Calculated properties

Within DFT-r2SCAN, interstitial F (F_{i}) in 4H-SiC (most stable configuration on the diffusion path) (remark: a rival form or path lies close; not checked against measurements) is found to have a trace of the relaxation volume tensor for q = -1, EF at the VBM of 9.0 Å³ and a relaxation volume of the defect with charge -1, electron chemical potential at the CBM of 8.7 Å³.
a neutral K atom interacting with a neutral Ge atom in vacuum (lowest-energy state found, classical scattering from the repulsive branch, as a function of c.m. collision energy) was studied in scalar-relativistic LDA (remark: not checked against measurements), where its momentum-transfer cross section at 100 eV equals 3.76 Å², its momentum-transfer cross section at 300 eV equals 2.16 Å², its momentum-transfer cross section at 1000 eV equals 1.07 Å² and its momentum-transfer cross section at 3000 eV equals 0.528 Å².
Within r2SCAN with half a core hole, an O atom (neighbours Zn at 1.96 Å (which has 4 O), Zn at 1.98 Å (4 O), In at 2.16 Å (5 O), In at 2.28 Å (6 O)) in amorphous In-Ga-Zn oxide (In:Ga:Zn = 5:1:3) (defect-free, quenched sample 3, 1 eV broadening, energy scale calibrated to ZnO's measured peak) (remark: not checked against measurements; a learned potential made the glass) is found to have a cross section at the 1st of 2 maxima in the O K-edge NEXAFS spectrum of 1.20 Mb and a X-ray absorption cross-section σ at the 2nd of 2 O K-edge peaks of 1.03 Mb.
the surface reaction NH3(a) → NH2(a) + H(a) on the Si termination of hexagonal MoSi2(10-11) was studied in optB88-vdW//rev-vdW-DF2 (remark: not checked against measurements), where its reaction energy for separately adsorbed reactants and products equals -0.79 eV.
An O atom (neighbours Ga at 1.82 Å (which has 4 O), Zn at 1.95 Å (4 O), In at 2.08 Å (5 O); 3.28 Å from the defect) at an O vacancy (charge +1; the missing O was bonded to 2 In, 1 Ga and 1 Zn; nearest metals Ga at 2.1 Å, In at 2.1 Å, Zn at 2.6 Å, In at 2.6 Å and Zn at 3.5 Å) in amorphous InGaZnO4 of low density (4.75 g/cm³) was studied in DFT-r2SCAN (remark: not checked against measurements; a learned potential made the glass; this form is never the stable one in HSE06), where its ¹⁷O a_iso equals -59.5 MHz, its ¹⁷O hyperfine tensor eigenvalue closest to zero equals -52.2 MHz, its ¹⁷O hyperfine principal value (intermediate in magnitude) equals -52.5 MHz and its principal value of A(¹⁷O) with the largest magnitude equals -73.8 MHz.
the conversion of adsorbed Ti(NH3)I4 to adsorbed Ti(NH2)(HI)I3 on the N/Ti-terminated TiN(100) surface was studied in r2SCAN+rVV10//rev-vdW-DF2 (remark: this method puts whole depositions too far uphill; a pose with a barely broken bond is lower), where its reaction energy for separately adsorbed reactants and products equals 2.42 eV.
a neutral In atom interacting with a neutral Ta atom in vacuum (lowest-energy electronic solution found, vs. two non-interacting atoms) was studied in scalar-relativistic LDA (remark: not checked against measurements; lacks spin-orbit coupling, which matters here), where its interaction energy ΔE_int at 1.1 Å equals 169.4 eV, its interaction energy ΔE_int at 1.2 Å equals 110.4 eV, its interaction energy ΔE_int at 1.3 Å equals 72.33 eV, its interaction energy ΔE_int at 1.4 Å equals 47.50 eV, its interaction energy ΔE_int at 1.5 Å equals 31.19 eV and its interaction energy ΔE_int at 1.6 Å equals 20.33 eV.
Within PBEsol ΔSCF on r2SCAN+rVV10 geometries, a C atom (in CH3In; bonded to 3 H and In) of reacted InMe3 (split into CH3In (on Ni and Si) and 2 × CH3 (on Si)) on bare NiSi (010) substrate (Pnma axes, b < a, c) (θ = 0.89 nm⁻²) (remark: its lab check passed, but had no case like this; the thin slab distorts; the surface is metastable, as it has a lower form; other products may be lower) is found to have a C 1s binding energy (referenced to the Fermi level, calibrated to one measured line) of 283.71 eV.
Within r2SCAN+rVV10, a substrate-free HfO2 film with a thickness of 8 cation layers, cut parallel to the (101) plane of the polar Pca21 crystal (c-axis polarization, NH-for-O substitution on both sides of the slab (1 per side, cell area 36 Å²)) (remark: not checked against measurements; it may have no barrier to the lower form; only metastable) is found to have an effective coordination number CN_eff for cation plane 7, starting from the surface with positive polarization charge of 6.3 and an effective coordination number CN_eff for cation plane 8, starting from the surface with positive polarization charge of 5.1.
the CH3CH2CH* → CH3CH2C* + H* step on the Si-terminated PtSi(011) slab (axes b < a < c) was studied in rev-vdW-DF2, where its C-H bond length in the transition state (breaking bond) equals 1.85 Å, its magnitude of the imaginary vibrational wavenumber at the saddle point, slab kept rigid equals 960 cm^-1, its net Bader charge on the adsorbate in the activated complex equals -1.22 e and its ZPE difference between transition state and initial state equals -0.16 eV.
Within rev-vdW-DF2, F at a subsurface interstitial site of the Al/Ir-terminated IrAl(110) surface (2.0 F/nm², most stable site at a depth of 2.15–4.3 Å) is found to have a frozen-host frequency of the lowest-lying of the three vibrational modes of the fluorine atom of 283 cm^-1, a second lowest of the three F normal-mode frequencies in a rigid host of 368 cm^-1 and a highest of the three vibrational frequencies of F (host atoms fixed) of 559 cm^-1.
the net ALD reaction Ni(CO)4(g) + 2 SiH2I2(g) → NiSi2(s) + 2 I2(g) + 2 H2(g) + 4 CO(g) was studied in optB88-vdW//rev-vdW-DF2 (remark: this method missed its lab check, putting depositions too far uphill), where its ZPE-uncorrected reaction energy (electronic energies only) equals 4.28 eV, its free energy change of the reaction at 200 °C, 1 bar of each gas equals 1.14 eV, its free energy change of the reaction at 300 °C, 1 bar of each gas equals 0.54 eV and its free energy change of the reaction at 400 °C, 1 bar of each gas equals -0.05 eV.